First-principles data

| Formula | Symmetry | Case | Method | Remark | Result |
|---|---|---|---|---|---|
| cubic Y₂O₃ | Ia3̄ | Al dopant on an Y site adjacent to a vacant O site (Al_Y–Va_O), charge state +2, C1 symmetry | HSE06 at r²SCAN's lattice | the structure may be metastable in r2SCAN | mean separation of the defect's aluminum atom from 4 neighbouring oxygen atoms 1.831 Å |
| In-Ga-Zn oxide (amorphous, 10:1:1 metal atomic ratio) | - | H atom (neighbours Ga at 1.63 Å (which has 3 O), In at 2.33 Å (5 O); nearest O at 2.79 and 2.96 Å) at an O vacancy holding one H (charge +1; as H on metal; the missing O was bonded to 2 In and 1 Ga; nearest metals Ga at 2.0 Å, In at 2.3 Å, In at 2.7 Å, Zn at 3.7 Å and Ga at 3.8 Å) | HSE06 on r²SCAN geometries | such values missed their lab check, which had only other elements; a learned potential made the glass | ²H quadrupole coupling C_Q (eQV_zz/h) 0.062 MHz; EFG asymmetry parameter η 0.18 |
| Al(CH₃)₃Cl_ads → Al(CH₃)₃_ads + Cl_ads on aluminum-terminated theta-phase CuAl₂(001) | - | - | optB88-vdW//rev-vdW-DF2 | the same calculation in rev-vdW-DF2 missed its lab check | reaction barrier measured from the adsorbed reactant 0.45 eV |
| Ru(0001), with a full layer of H in fcc hollows | - | surface Ru atom (bonded to 3 H and 9 Ru, and to Si of the adsorbate; 0.1 Å above the adsorbate-free surface's top heavy atom) beside intact adsorbed SiH2(NEt2)2, coverage 0.63 per nm² | RPBE ΔSCF on r²SCAN+rVV10 geometries | its lab check passed, but had no case like this; at best metastable, as a reacted form is lower | EB(Ru 3d5/2) (EF = 0, calibrated to one experimental line) 279.78 eV; ΔBE(Ru 3d5/2) vs. the substrate peak -0.22 eV |